Computed values

Task: estimate the r²SCAN result for Cu2O (Pn-3m).
Answer: mass of O<sub>2</sub> liberated in step 1 per unit mass of starting material 11.2 %